Ba3MoO6 (C2/m) was studied in HSE06, where its bulk elastic modulus equals 98 GPa.

Within HSE06, CuNiGaAl (P4mm) is found to have a bulk elastic modulus of 139 GPa.

Be2C3 (Pnnm) was studied in PBEsol, where its bulk elastic modulus equals 148 GPa.

Within HISS+SOC, LaNiBi (F-43m) is found to have a bulk elastic modulus of 79 GPa.

monoclinic nickel diphosphide was studied in PET-OMAD-S (machine-learned potential), where its bulk elastic modulus equals 122 GPa.

Within PET-OMat-S (machine-learned potential), monoclinic CN2TaV2 (Cm) is found to have a bulk elastic modulus of 314 GPa.

Within PET-OMat-S (machine-learned potential), tetragonal AuRh2Zr (P4/mmm) is found to have a bulk elastic modulus of 186 GPa.

Within PBEsol, CsMgAs (P4/nmm) is found to have a bulk elastic modulus of 22 GPa.